Simulation summary

Au2AgCu2Ga2 [C2/m] by r2SCAN -> length of lattice vector a 9.032 Å, b-axis length 3.311 Å, c-axis length 7.118 Å, ρ 12.01 g cm⁻³, mean NN distance 2.620 Å, β (conventional cell) 93.62 °
Sr2CuZn2Sb3 [P63/mmc] by PBEsol -> theoretical bandgap 0.00 eV